Simulation summary

Task: estimate the DFT (r2SCAN) result for C2MoZr (space group R3m).
Answer: ΔE_f -0.47 eV per atom

Task: estimate the r2SCAN+rVV10 result for Sr3As4 (space group Fdd2).
Answer: ΔE_f -1.16 eV per atom

Task: estimate the DFT (PBEsol) result for Ca3N (space group P-3m1).
Answer: ΔE_f -0.60 eV per atom

Task: estimate the rev-vdW-DF2 result for AsS3Sb (space group Cmc2_1).
Answer: ΔE_f -0.14 eV per atom